First-principles data

Formula  Space group  Case  Theory  Remark  Result  measured
indium monoantimonide (InSb)  Cmcm  -1% biaxial strain in the (100) plane  HSE06  -  calculated band gap 0.00 eV  unstrained InSb (ZnS type, F-43m): band gap 0.17 eV (298 K)
Y3Pd2In7  R-3m  -  MACE-MPA-0 (machine-learned potential)  without LO-TO splitting  top optical phonon 211 cm⁻¹  -
Ca7As3O2  I4/mmm  -  MS-PBEl  -  volume 22.8 Å³ per atom  -
Ba2Li6In  P-3m1  -  HISS  doubtful: the k-mesh, or the interpolation on it, may be too coarse  density of states within about 0.2 eV of the Fermi level 0.451 states/eV per atom  -
C8H2F4O4  C2/m  at 4.5 GPa  rVV10  -  hole mass (harmonic mean over directions) 3.780 m_e  -
triiron silicide (Fe3Si)  Fm-3m  -  WC  -  net moment 1.10 μB per atom  saturation moment per atom 1.21 μB (D0_3 (AlFe3 type), 6.5 K)
LiMn2Rh3  P4/mmm  -  LDA  -  density of states within about 0.2 eV of the Fermi level 0.899 states/eV per atom; spin polarisation near the Fermi level 63.89 %; largest spin moment on one atom 3.036 μB  -
beta-oxygen  -  -  SCAN0  doubtful: the cells may be in different spin or electronic states, so their differences needn't come from the stated change  calculated band gap 6.17 eV  -
MgCo6GaC2  Fm-3m  spins alternating (111) planes  WC  doubtful: it includes the strain energy of another functional's geometry  energy relative to the ferromagnetic start 1.06 meV per Co atom  -
Li2AlGaSe4  I-4  -  r²SCAN  -  energy of formation -1.17 eV per atom  -
Pd8Zn2Bi  C2/m  -  r²SCAN  -  density 11.56 g/cm³; mean distance to the nearest neighbour 2.619 Å; lattice constant a 13.98 Å; lattice constant b 4.085 Å; lattice constant c 6.267 Å; β of the conventional cell 107.0 °  -
LiLaNiSi  F-43m  -  HSE06  -  calculated smallest direct gap 1.106 eV  -
Pd3In  Pm-3m  -  r²SCAN  -  lattice constant a 4.006 Å; density 11.21 g/cm³; mean distance to the nearest neighbour 2.833 Å; shortest distance from Pd to its first shell of neighbours 2.833 Å; longest distance from Pd to its first shell of neighbours 2.833 Å  -
Cd4La3LuPd8  R-3m  -  MS-B86bl  -  density of states within about 0.4 eV of the Fermi level 0.471 states/eV per atom  -
RuIrCu2Al2  Fmm2  -  GGA-PBEsol  -  elastic Debye temperature 244.5 K  -
CsMnSb  P4/nmm  on the lattice of RbMnSb  GGA-PBEsol  -  net moment 0.00 μB per atom  -
La2FeScSe6  Fm-3m  on the lattice of La2FeAlSe6  GGA-PBEsol  doubtful  net moment 0.09 μB per atom  -
MgAu2SiSe4  I-42m  -  r²SCAN  -  energy of formation -0.44 eV per atom  -
Mg2Zn2Se3Te  P3m1  on the lattice of Cd2Zn2Se3Te  GGA-PBEsol  -  shear modulus (Hill average) 18.45 GPa; Young's modulus (Hill average) 48.62 GPa; elastic constant C11 69.48 GPa; elastic constant C12 32.02 GPa; elastic constant C13 27.16 GPa  -
CoNi2Cu3Al6  Pm  -  GGA-PBEsol  -  density of states within about 0.4 eV of the Fermi level 0.316 states/eV per atom; spin polarisation near the Fermi level -1.73 %; largest spin moment on one atom 0.178 μB  -
NbAlN  P4/nmm  -  MACE-MPA-0 (machine-learned potential)  without LO-TO splitting  top optical phonon 563 cm⁻¹  -
InB2NSb2  P3m1  on the lattice of GaB2NSb2  r²SCAN  -  density of states within about 0.2 eV of the Fermi level 0.065 states/eV per atom; shear modulus (Hill average) 67.40 GPa; Young's modulus (Hill average) 175.0 GPa; elastic constant C11 259.4 GPa; elastic constant C12 92.38 GPa; elastic constant C13 72.98 GPa  -
BaLa2Hg4  Immm  -  HSE06  -  energy of formation -0.55 eV per atom  -
In2Al6AsPSb6  Cm  -4.5% biaxial strain in the (001) plane  LDA  -  calculated band gap 0.00 eV  -